With DFT (r2SCAN), we obtain for SrZn(OH)4·H2O (P-1) a B/G of 2.98, a speed of sound (longitudinal) of 4.29 km s⁻¹, a transverse sound velocity of 2.07 km s⁻¹, a Debye-averaged speed of sound of 2.32 km s⁻¹, a Debye temperature of 321 K and a glass limit of κ_lat of 1.0 W m-1 K-1.

Calculations on Ca3MgIn4 (P4/mmm) with DFT (r2SCAN) (remark: metallic, and in good metals electrons carry most of the heat) yield a B/G of 1.88, a speed of sound (longitudinal) of 3.81 km s⁻¹, a transverse sound velocity of 2.13 km s⁻¹, a Debye-averaged speed of sound of 2.37 km s⁻¹, a Debye temperature of 236 K and a glass limit of κ_lat of 0.50 W m-1 K-1.

Calculations on double perovskite Ba2NiWO6 with r²SCAN+U yield a B/G of 1.89, a speed of sound (longitudinal) of 5.66 km s⁻¹, a transverse sound velocity of 3.16 km s⁻¹, a Debye-averaged speed of sound of 3.51 km s⁻¹, a Debye temperature of 442 K and a glass limit of κ_lat of 1.2 W m-1 K-1.

With r²SCAN+rVV10, we obtain for Cs2BaThS4 (P2/m) a B/G of 1.87, a speed of sound (longitudinal) of 3.70 km s⁻¹, a transverse sound velocity of 2.07 km s⁻¹, a Debye-averaged speed of sound of 2.30 km s⁻¹, a Debye temperature of 212 K and a glass limit of κ_lat of 0.42 W m-1 K-1.

With DFT (r2SCAN), we obtain for Y5Ru4Pt (P4/mmm) (remark: metallic, and in good metals electrons carry most of the heat) a B/G of 2.40, a speed of sound (longitudinal) of 4.62 km s⁻¹, a transverse sound velocity of 2.39 km s⁻¹, a Debye-averaged speed of sound of 2.68 km s⁻¹, a Debye temperature of 295 K and a glass limit of κ_lat of 0.72 W m-1 K-1.

With r²SCAN+rVV10, we obtain for C12H22Br2MgN10O6 (P-1) a B/G of 2.92, a speed of sound (longitudinal) of 3.67 km s⁻¹, a transverse sound velocity of 1.78 km s⁻¹, a Debye-averaged speed of sound of 2.00 km s⁻¹, a Debye temperature of 275 K and a glass limit of κ_lat of 0.86 W m-1 K-1.

Calculations on Zr3Cr2Ga6 (Pmmn) with DFT (r2SCAN) (remark: metallic, and in good metals electrons carry most of the heat) yield a B/G of 1.47, a speed of sound (longitudinal) of 5.40 km s⁻¹, a transverse sound velocity of 3.22 km s⁻¹, a Debye-averaged speed of sound of 3.57 km s⁻¹, a Debye temperature of 412 K and a glass limit of κ_lat of 0.99 W m-1 K-1.

With DFT (r2SCAN), we obtain for Li6Zr6HCl18 (P1) a B/G of 1.70, a speed of sound (longitudinal) of 3.72 km s⁻¹, a transverse sound velocity of 2.13 km s⁻¹, a Debye-averaged speed of sound of 2.37 km s⁻¹, a Debye temperature of 255 K and a glass limit of κ_lat of 0.58 W m-1 K-1.

Calculations on Sb2F13 (P-1) with r²SCAN+rVV10 (remark: metallic, and in good metals electrons carry most of the heat) yield a B/G of 2.22, a speed of sound (longitudinal) of 2.42 km s⁻¹, a transverse sound velocity of 1.28 km s⁻¹, a Debye-averaged speed of sound of 1.43 km s⁻¹, a Debye temperature of 178 K and a glass limit of κ_lat of 0.48 W m-1 K-1.

With DFT (r2SCAN), we obtain for BaPtCuSb2 (P4/nmm) (remark: metallic, and in good metals electrons carry most of the heat) a B/G of 2.34, a speed of sound (longitudinal) of 3.69 km s⁻¹, a transverse sound velocity of 1.93 km s⁻¹, a Debye-averaged speed of sound of 2.15 km s⁻¹, a Debye temperature of 222 K and a glass limit of κ_lat of 0.50 W m-1 K-1.

Calculations on Ag2Cr3SbS8 (R-3m) with DFT (r2SCAN) yield a B/G of 2.57, a speed of sound (longitudinal) of 5.28 km s⁻¹, a transverse sound velocity of 2.67 km s⁻¹, a Debye-averaged speed of sound of 3.00 km s⁻¹, a Debye temperature of 331 K and a glass limit of κ_lat of 0.81 W m-1 K-1.

With DFT (r2SCAN), we obtain for Mg4Pt2GaAl (P-6m2) (remark: metallic, and in good metals electrons carry most of the heat) a B/G of 1.77, a speed of sound (longitudinal) of 4.99 km s⁻¹, a transverse sound velocity of 2.83 km s⁻¹, a Debye-averaged speed of sound of 3.14 km s⁻¹, a Debye temperature of 359 K and a glass limit of κ_lat of 0.87 W m-1 K-1.

Calculations on Ge7Si25 (P1) with DFT (r2SCAN) yield a B/G of 1.38, a speed of sound (longitudinal) of 7.69 km s⁻¹, a transverse sound velocity of 4.67 km s⁻¹, a Debye-averaged speed of sound of 5.16 km s⁻¹, a Debye temperature of 560 K and a glass limit of κ_lat of 1.3 W m-1 K-1.

Calculations on KMo5O13 (P21) with r²SCAN+U yield a B/G of 2.16, a speed of sound (longitudinal) of 6.32 km s⁻¹, a transverse sound velocity of 3.38 km s⁻¹, a Debye-averaged speed of sound of 3.78 km s⁻¹, a Debye temperature of 475 K and a glass limit of κ_lat of 1.3 W m-1 K-1.

Calculations on Ti6In2O (C2/m) with DFT (r2SCAN) (remark: metallic, and in good metals electrons carry most of the heat) yield a B/G of 2.03, a speed of sound (longitudinal) of 5.69 km s⁻¹, a transverse sound velocity of 3.10 km s⁻¹, a Debye-averaged speed of sound of 3.46 km s⁻¹, a Debye temperature of 406 K and a glass limit of κ_lat of 1.0 W m-1 K-1.

Calculations on NbS3 (P21/c) with r²SCAN+rVV10 yield a B/G of 1.66, a speed of sound (longitudinal) of 4.54 km s⁻¹, a transverse sound velocity of 2.62 km s⁻¹, a Debye-averaged speed of sound of 2.91 km s⁻¹, a Debye temperature of 323 K and a glass limit of κ_lat of 0.76 W m-1 K-1.

With DFT (r2SCAN), we obtain for ferroelectric CsH2PO4 a B/G of 2.20, a speed of sound (longitudinal) of 3.36 km s⁻¹, a transverse sound velocity of 1.79 km s⁻¹, a Debye-averaged speed of sound of 2.00 km s⁻¹, a Debye temperature of 243 K and a glass limit of κ_lat of 0.64 W m-1 K-1.

With DFT (r2SCAN), we obtain for VFe2Pt3 (P4/mmm) (remark: metallic, and in good metals electrons carry most of the heat) a B/G of 2.04, a speed of sound (longitudinal) of 5.06 km s⁻¹, a transverse sound velocity of 2.76 km s⁻¹, a Debye-averaged speed of sound of 3.07 km s⁻¹, a Debye temperature of 381 K and a glass limit of κ_lat of 1.0 W m-1 K-1.

Calculations on C12H14CoN4O6 (P-1) with r²SCAN+rVV10 yield a B/G of 2.05, a speed of sound (longitudinal) of 4.08 km s⁻¹, a transverse sound velocity of 2.22 km s⁻¹, a Debye-averaged speed of sound of 2.47 km s⁻¹, a Debye temperature of 352 K and a glass limit of κ_lat of 1.1 W m-1 K-1.

Calculations on delafossite CuRhO2 with DFT (r2SCAN) yield a B/G of 3.79, a speed of sound (longitudinal) of 5.95 km s⁻¹, a transverse sound velocity of 2.63 km s⁻¹, a Debye-averaged speed of sound of 2.97 km s⁻¹, a Debye temperature of 389 K and a glass limit of κ_lat of 1.2 W m-1 K-1.

With DFT (r2SCAN), we obtain for Sr6MgPd (Amm2) (remark: metallic, and in good metals electrons carry most of the heat) a B/G of 2.24, a speed of sound (longitudinal) of 2.73 km s⁻¹, a transverse sound velocity of 1.44 km s⁻¹, a Debye-averaged speed of sound of 1.61 km s⁻¹, a Debye temperature of 135 K and a glass limit of κ_lat of 0.25 W m-1 K-1.

Calculations on Au5ZnSb (P4/mmm) with DFT (r2SCAN) (remark: metallic, and in good metals electrons carry most of the heat) yield a B/G of 5.61, a speed of sound (longitudinal) of 3.13 km s⁻¹, a transverse sound velocity of 1.19 km s⁻¹, a Debye-averaged speed of sound of 1.35 km s⁻¹, a Debye temperature of 149 K and a glass limit of κ_lat of 0.43 W m-1 K-1.

Calculations on Lu5Ru2O12 (C2/m) with DFT (r2SCAN) yield a B/G of 2.16, a speed of sound (longitudinal) of 5.74 km s⁻¹, a transverse sound velocity of 3.07 km s⁻¹, a Debye-averaged speed of sound of 3.43 km s⁻¹, a Debye temperature of 442 K and a glass limit of κ_lat of 1.2 W m-1 K-1.

With DFT (r2SCAN), we obtain for BaAg2Al6 (P4/mmm) (remark: metallic, and in good metals electrons carry most of the heat) a B/G of 2.65, a speed of sound (longitudinal) of 4.54 km s⁻¹, a transverse sound velocity of 2.27 km s⁻¹, a Debye-averaged speed of sound of 2.55 km s⁻¹, a Debye temperature of 277 K and a glass limit of κ_lat of 0.67 W m-1 K-1.